First-principles data

a 5-layer stack of WSe2 in AbA CaC AbA BaB AcA stacking (stacking written from the bottom layer up, anion sites capitalized) was studied in r²SCAN+rVV10 (remark: not checked against measurements), where its mean electrostatic potential at layer 2's atoms minus layer 1's (from the bottom) equals 53.5 mV, its electron transfer upward from layer 1 to layer 2 equals -1.51 ×10¹² cm⁻², its mean electrostatic potential at layer 3's atoms minus layer 2's (from the bottom) equals -47.0 mV, its electron transfer upward from layer 2 to layer 3 equals 1.46 ×10¹² cm⁻², its mean electrostatic potential at layer 4's atoms minus layer 3's (from the bottom) equals -1.4 mV and its electron transfer upward from layer 3 to layer 4 equals -0.03 ×10¹² cm⁻².
a 3-layer stack of BN in Ab Ba Ab stacking (stacking written from the bottom layer up, anion sites capitalized) was studied in HSE06 on r²SCAN+rVV10 geometries (remark: not checked against measurements), where its mean electrostatic potential at layer 2's atoms minus layer 1's (from the bottom) equals 20.7 mV and its mean electrostatic potential at layer 3's atoms minus layer 2's (from the bottom) equals -20.7 mV.
Within rev-vdW-DF2 with spin-orbit coupling, a 5-layer stack of WS2 in AbA BaB CbC BcB CbC stacking (stacking written from the bottom layer up, anion sites capitalized) (remark: not checked against measurements) is found to have a mean electrostatic potential at layer 2's atoms minus layer 1's (from the bottom) of 9.1 mV, a mean electrostatic potential at layer 3's atoms minus layer 2's (from the bottom) of 60.2 mV, a mean electrostatic potential at layer 4's atoms minus layer 3's (from the bottom) of -0.3 mV and a mean electrostatic potential at layer 5's atoms minus layer 4's (from the bottom) of -8.1 mV.
Within rev-vdW-DF2, a 5-layer stack of MoS2 in AbA BcB CaC BcB CbC stacking (stacking written from the bottom layer up, anion sites capitalized) (remark: not checked against measurements) is found to have a mean electrostatic potential at layer 2's atoms minus layer 1's (from the bottom) of -52.9 mV, a mean electrostatic potential at layer 3's atoms minus layer 2's (from the bottom) of -61.3 mV, a mean electrostatic potential at layer 4's atoms minus layer 3's (from the bottom) of 59.8 mV and a mean electrostatic potential at layer 5's atoms minus layer 4's (from the bottom) of -9.0 mV.